First-principles data

Sc<sub>3</sub>Y<sub>2</sub>GaN<sub>6</sub> (P-6m2)
functional: GAM
mean electronic relative permittivity: 7.295
long-wavelength refractive index (mean over directions): 2.701

KBiSSe (R3m)
functional: r2SCAN meta-GGA
mean electronic relative permittivity: 7.533
long-wavelength refractive index (mean over directions): 2.745

Lu<sub>2</sub>In<sub>2</sub>GaN<sub>5</sub> (R-3m)
functional: GGA-PBEsol
remark: doubtful
mean electronic relative permittivity: 9.493
long-wavelength refractive index (mean over directions): 3.081

BaGe<sub>2</sub>O<sub>5</sub> (P-1)
functional: r2SCAN+D3(BJ)
mean electronic relative permittivity: 3.876
long-wavelength refractive index (mean over directions): 1.969

Lu<sub>2</sub>Ge<sub>2</sub>O<sub>7</sub> (C2/m)
functional: DFT-LDA
mean electronic relative permittivity: 3.557
long-wavelength refractive index (mean over directions): 1.886

Zn<sub>2</sub>CdHgSe<sub>4</sub> (I-42m)
functional: r2SCAN meta-GGA
remark: doubtful
mean electronic relative permittivity: 7.563
long-wavelength refractive index (mean over directions): 2.750

Zr3SnO8 (I-42m)
functional: GGA-PBEsol
mean electronic relative permittivity: 5.465
long-wavelength refractive index (mean over directions): 2.338
birefringence (extraordinary less ordinary index): -0.111

TlGaCl<sub>6</sub> (R-3)
functional: r2SCAN meta-GGA
mean electronic relative permittivity: 4.779
long-wavelength refractive index (mean over directions): 2.186

Al3P2As (C2/m)
functional: GGA-PBEsol
remark: doubtful
mean electronic relative permittivity: 13.08
mean lattice thermal conductivity at 300 K: 25.13 W/(m K)
mean lattice thermal conductivity at 300 K with a single isotope of each element: 25.13 W/(m K)
long-wavelength refractive index (mean over directions): 3.617

In<sub>4</sub>AlP<sub>5</sub> (Imm2)
functional: GGA-PBEsol
remark: doubtful
mean electronic relative permittivity: 10.52
long-wavelength refractive index (mean over directions): 3.243

Li2ZrF6 (P-31m)
functional: r2SCAN+D3(BJ)
mean electronic relative permittivity: 2.279
long-wavelength refractive index (mean over directions): 1.510
birefringence (extraordinary less ordinary index): 0.008

SnSi<sub>5</sub>N<sub>8</sub> (Pm)
functional: GGA-PBEsol
mean electronic relative permittivity: 4.672
long-wavelength refractive index (mean over directions): 2.161

InCdBiBr2Cl4 (C2)
functional: GGA-PBEsol
mean electronic relative permittivity: 4.336
long-wavelength refractive index (mean over directions): 2.082

KMg<sub>2</sub>InSe<sub>2</sub>S<sub>2</sub> (Fmm2)
functional: r2SCAN meta-GGA
mean electronic relative permittivity: 4.339
long-wavelength refractive index (mean over directions): 2.083

Ag<sub>2</sub>PbO<sub>2</sub> (C2/c), +2.4% biaxial strain in the (010) plane
functional: GGA-PBEsol
remark: doubtful
mean electronic relative permittivity: 8.333
long-wavelength refractive index (mean over directions): 2.887

AgCd2AlTe4 (I-42m), at 6 GPa
functional: GGA-PBEsol
remark: doubtful
mean electronic relative permittivity: 8.817
long-wavelength refractive index (mean over directions): 2.969

BaBiSbO<sub>6</sub> (P312)
functional: GGA-PBEsol
mean electronic relative permittivity: 3.981
mean lattice thermal conductivity at 300 K: 4.229 W/(m K)
lattice thermal conductivity across the c axis at 300 K: 4.957 W/(m K)
lattice thermal conductivity along the c axis at 300 K: 2.773 W/(m K)
mean lattice thermal conductivity at 300 K with a single isotope of each element: 4.241 W/(m K)
long-wavelength refractive index (mean over directions): 1.995

Be<sub>2</sub>Ge<sub>2</sub>P<sub>3</sub>As (C2)
functional: GGA-PBEsol
remark: doubtful
mean electronic relative permittivity: 11.35
long-wavelength refractive index (mean over directions): 3.368

Rb<sub>2</sub>KCu<sub>3</sub>Cl<sub>6</sub> (C2/m)
functional: r2SCAN meta-GGA
mean electronic relative permittivity: 2.178
long-wavelength refractive index (mean over directions): 1.476

Ca3WO6 (C2/m), +3% uniaxial strain along [100]
functional: AK13
mean electronic relative permittivity: 3.787
long-wavelength refractive index (mean over directions): 1.946

CsRbK<sub>2</sub>Se<sub>2</sub> (P4mm)
functional: DFT-LDA
mean electronic relative permittivity: 3.906
long-wavelength refractive index (mean over directions): 1.976
birefringence (extraordinary less ordinary index): 0.037
lowest optical phonon at the zone centre (negative if imaginary): 48.06 cm⁻¹

ScPS<sub>2</sub>Se<sub>2</sub> (C2)
functional: N12
remark: doubtful
mean electronic relative permittivity: 7.120
long-wavelength refractive index (mean over directions): 2.668

BaZnO<sub>2</sub> (Cmcm)
functional: r2SCAN meta-GGA
mean electronic relative permittivity: 4.126
long-wavelength refractive index (mean over directions): 2.031

FrCs<sub>2</sub>I<sub>3</sub>Cl<sub>6</sub> (C2/m)
functional: GGA-PBEsol
mean electronic relative permittivity: 3.563
long-wavelength refractive index (mean over directions): 1.888